Calculated properties

EtOH adsorbed on bare TiN(100), adsorbed as the whole molecule, 0.86 per square nanometre
functional: rev-vdW-DF2
remark: the same calculation in r2SCAN+rVV10 missed its lab check
adsorption energy E_ads (negative = exothermic): -0.78 eV

aqueous-phase Si–N bond breaking by H₃PO₄ in silicon nitride modeled by the Si(OH)₃-NHSiF₃ cluster, plus 3 explicit H2O, etchant conc. 1 M, proceeding associatively
functional: ωB97M-V/SMD//B3LYP-D4
remark: this method missed its lab check; the change with temperature is unreliable; ωB97M-V's Si-N barriers are far below those from measured etch rates
activation free energy at 80 °C (largest rise from the reactants or any earlier minimum): 82.3 kJ mol⁻¹
log10 of the Eyring rate constant per bond (s⁻¹) at 80 °C and 1 M etchant: 0.7
activation free energy at 160 °C (largest rise from the reactants or any earlier minimum): 100.6 kJ mol⁻¹
log10 of the Eyring rate constant per bond (s⁻¹) at 160 °C and 1 M etchant: 0.8

the reaction cyclo[C(CHC)CH(O)CHCHCHCH]* + O* → cyclo[C(CHC)CH(O)CHCCHCH]* + OH* on Ru(10-11)
functional: rev-vdW-DF2
dTS(C-H), breaking bond: 1.53 angstrom
H-O bond length in the transition state (forming bond): 1.18 angstrom
absolute value of the transition-state imaginary frequency, frozen slab: 1349 cm^-1
net Bader charge of the adsorbate at the transition state: -2.15 e
E_ZPE(TS) − E_ZPE(IS): -0.16 eV

the reaction CH2CHCH(CH2)O* → CH2CH(O)CHCH* + H* on Ir(111)
functional: optB88-vdW//rev-vdW-DF2
remark: the same calculation in rev-vdW-DF2 missed its lab check
activation energy (Ea) relative to the adsorbed reactant state: 0.66 eV

amorphous SiO₂ film surface with an areal OH density of 4.1/nm², reaction O-H* + HfCp2Me2 → O-Hf(C5H5)2Me* + CH4 (HfCp2Me2 = bis(cyclopentadienyl)dimethylhafnium) at a full inhibitor layer of trimethoxy(propyl)silane (bound by Si(nPr)(OMe)3 + H* → SiC5H13O2* + CH4O; 2.8 per nm²), simulation cell cross-section 1.45 nm²
functional: rev-vdW-DF2//r2SCAN+rVV10
remark: not checked against measurements; from a constrained structure, not a true saddle; one patch of a glass that a learned potential made; the slab has a lower form
ETS relative to the separated reactants: 4.40 eV
Ea from the adsorbed state: 4.97 eV
TS energy on the inhibited surface relative to that on the uninhibited surface, each at its best site: 5.13 eV

zircon-type HfSiO₄, missing Hf atom next to an interstitial H atom, charge state -3
functional: r2SCAN
Q_O (Bader, single atom at r = 3.8 Å from the defect centre): -1.49 e

3C-SiC (F-43m), Be on C's site, charge +4, Be relaxed off the site, like an interstitial beside a vacancy, no free-carrier scattering, 1e20 defects/cm³, 300 K, relaxation-time approximation
functional: HSE06 (partly with r2SCAN force constants) + T-matrix and Boltzmann transport
remark: the same calculation in r2SCAN missed its lab check on dopants that give free carriers; the defect's scattering is probably a little low; may not be converged in the phonon mesh; from a small supercell, whose images affect the defect strongly
vibrational frequency below which modes carry 50% of the phonon heat flux: 2.1 THz
phonon MFP at 50% thermal conductivity accumulation: 2700 nm

reaction Rh(CH₂CHCH₂)* + O* → Rh(CH₂CHCH)* + OH* on the Rh(111) surface
functional: RPBE//rev-vdW-DF2
remark: this method puts whole depositions too far uphill
reaction energy for separately adsorbed reactants and products: 0.61 eV

InGaZnO₄ in the amorphous phase, In atom (bonded to 6 O; 3.63 Å from the defect) at an O vacancy holding one H (charge +1; as H on metal; the missing O was bonded to 3 In and 1 Ga; nearest metals In at 1.9 Å, In at 2.1 Å, Ga at 2.4 Å, In at 2.4 Å and Ga at 3.3 Å)
functional: r2SCAN
remark: not checked against measurements; a learned potential made the glass; includes a lasting rearrangement of the glass; without the cell's charged background, about 0.2 eV higher per unit of positive charge; with the core hole its sign may differ
initial-state chemical shift of the In 1s binding energy from its mean in the defect-free film: 0.03 eV
In 1s binding energy shift without final-state effects, relative to the same atom in the absence of the defect: 0.21 eV

In₂O₃ in the amorphous phase, O atom (bonded to 4 In; 3.02 Å from the defect) at interstitial H (charge -1; as H on metal; nearest metals In at 1.9 Å, In at 2.0 Å, In at 2.8 Å, In at 2.8 Å and In at 3.3 Å)
functional: LAK on r2SCAN geometries
remark: such values missed their lab check; a learned potential made the glass; usually not the lowest form at this charge
¹⁷O quadrupole coupling C_Q (eQV_zz/h): 2.13 MHz

gas-phase electron-impact dissociative ionization ZnCl₂(AsH₃) + e⁻ → AsH₃⁺ + ZnCl₂ + 2e⁻
functional: PBE0-D3(BJ)//ωB97X-D3(BJ)
remark: not checked against measurements
thermochemical threshold at 0 K: 10.04 eV

CF₃/anatase-TiO₂(101), clean surface, adsorbed as the whole molecule, 0.86 per square nanometre
functional: r2SCAN+rVV10
remark: a self-trapped state could be lower; the gap nearly closes, so it's sensitive to the cell and method
non-local dispersion part of the adsorption energy: -0.20 eV
ΔZPVE upon adsorption: 0.08 eV
top harmonic vibrational wavenumber of the adsorbate: 1249 cm^-1

P42/nmc tetragonal Hf₀.₅Zr₀.₅O₂, Yb on 18.8% of cation sites, compensating O vacancies on 4.69% of O sites, stress-free, Hf₁₃Zr₁₃Yb₆O₆₁ SQS supercell, one configuration
functional: r2SCAN+rVV10
remark: nearer to cubic than to tetragonal
effective CN of Yb: 7.5
average bond length of Yb: 2.289 angstrom
effective CN of Hf: 6.7
average bond length of Hf: 2.137 angstrom
effective CN of Zr: 6.9
average bond length of Zr: 2.160 angstrom

O vacancy with added H near the amorphous SiO₂/amorphous InGaZnO₄ interface (model 2), d_int = 1.8 Å (in a-SiO₂, from interface #2)
functional: r2SCAN
remark: one site in one model; the passivant doesn't stay bonded at the defect; its depth differs with its charge; not checked against measurements
passivation energy with respect to molecular H₂ for EF at midgap of amorphous InGaZnO₄ (exothermic < 0): -0.76 eV

amorphous multicomponent oxide with In, Ga and Zn cations in a mole ratio of 3:1:2, O atom (bonded to 1 In, 1 Ga and 2 Zn; 3.91 Å from the defect) at an O vacancy holding two H (charge 0; as two H on metals; the missing O was bonded to 4 In; nearest metals In at 1.9 Å, In at 2.2 Å, In at 2.4 Å, In at 2.4 Å and Ga at 3.4 Å)
functional: HSE06 on r2SCAN geometries
remark: such values missed their lab check; a learned potential made the glass
¹⁷O quadrupole coupling C_Q (eQV_zz/h): -2.75 MHz

Ge(100)-(2×1), with one OH and one H on each dimer, and every OH on the same side of the row, band of the twist of CH2 bonded to C and N (mixed with the rock of CH3 bonded to C; the lower in wavenumber of 2 such; 2 modes per cell) at the reacting site after the step O-H* + Hf(NEtMe)4 → O-Hf(NEtMe)3* + HNEtMe, 1.3 nm² cell
functional: r2SCAN+rVV10
remark: the product may have lower forms
intensity-weighted mean harmonic frequency: 1289 cm^-1

amorphous In-Ga-Zn oxide (In:Ga:Zn = 1:3:2), O atom (neighbours Ga at 1.88 Å (which has 4 O), Ga at 1.91 Å (4 O), Ga at 1.96 Å (5 O)), defect-free, quenched sample 4, 1 eV broadening, energy scale calibrated to ZnO's measured peak
functional: r2SCAN with a full core hole
remark: not checked against measurements; a learned potential made the glass
O K-edge absorption intensity at the top of peak 1 of 3 (as a cross section): 0.98 Mb
O K-edge XANES peak height (absolute cross section, 2nd of 3 peaks): 1.15 Mb
O K-edge absorption cross section at the 3rd of 3 peaks: 0.37 Mb

BaIrIn₂ (Cmcm, #63), r2SCAN-optimized geometry with lattice parameters a < c < b
functional: LAK
G/A (ballistic) across (001): 0.364 ×10¹⁵ S/m²
G/A (ballistic) across (100): 0.405 ×10¹⁵ S/m²
G/A (ballistic) across (010): 0.220 ×10¹⁵ S/m²
G/A (ballistic) across (110): 0.389 ×10¹⁵ S/m²
G/A (ballistic) across (101): 0.398 ×10¹⁵ S/m²
G/A (ballistic) across (011): 0.343 ×10¹⁵ S/m²

ZnTe (F-43m), Mg on Zn's site at the intrinsic stacking fault on (111), charge 0
functional: PBEsol on r2SCAN geometries
remark: not checked against measurements
E_seg at the site nearest the fault plane, negative for binding: -0.029 eV

amorphous multicomponent oxide with In, Ga and Zn cations in a mole ratio of 2:1:1, Zn atom (bonded to 5 O; 3.10 Å from the defect) at interstitial H (charge -1; as H on metal; nearest metals Zn at 1.7 Å, In at 1.9 Å, In at 2.6 Å, Zn at 2.7 Å and In at 3.0 Å)
functional: r2SCAN
remark: not checked against measurements; a learned potential made the glass; usually not the lowest form at this charge; without the cell's charged background, about 0.2 eV higher per unit of positive charge; with the core hole its sign may differ
initial-state chemical shift of the Zn 1s binding energy from its mean in the defect-free film: -0.28 eV
Zn 1s binding energy shift without final-state effects, relative to the same atom in the absence of the defect: 0.02 eV

RuCl₄ adsorbed on CsCl-type RuSi(110) with Ru/Si termination
functional: optB88-vdW//rev-vdW-DF2
remark: the same calculation in rev-vdW-DF2 missed its lab check on binding energies
harmonic ΔG_ads at 200 °C, 10 Pa: -2.82 eV
harmonic ΔG_ads at 300 °C, 10 Pa: -2.54 eV
harmonic ΔG_ads at 400 °C, 10 Pa: -2.25 eV

ZrO₂:Y (Pca2₁, 6.25% cation-site substitution, 1.56% of O sites vacant for charge balance), (111) thin film under 0% epitaxial strain, equal biaxial, one Zr₃₀Y₂O₆₃ SQS supercell, single-domain, Cartesian 1 along the longest lattice vector of the polar cell, 3 along +P with fluorite as the zero of polarization
functional: r2SCAN
remark: not checked against measurements
elastic stiffness C11: 338 GPa
elastic stiffness C22: 374 GPa
elastic stiffness C33: 374 GPa
elastic stiffness C23: 125 GPa
elastic stiffness C13: 104 GPa
elastic stiffness C12: 135 GPa

NdGaO₃ with the perovskite structure, space group Pnma, unstressed, pseudo-cubic axes ordered a ≤ b ≤ c, fixed-strain monodomain response at 0 K
functional: LDA
static dielectric constant ε0 in the a direction: 18.9
static dielectric constant along b: 20.0
static dielectric constant along c: 20.0

amorphous Al₂O₃ (7.2 F nm⁻²), reaction Al(CO)* + 3 F* → Al vacancy + AlF3(CO)(g) at a top Al atom (originally bonded to 2 O and 2 F), 1.11 nm^2 surface supercell
functional: r2SCAN+rVV10
remark: not checked against measurements; a state may be metastable; one patch of a glass that a learned potential made; the surface is metastable, as it has a lower form
energy change on desorption of the etch product: 2.88 eV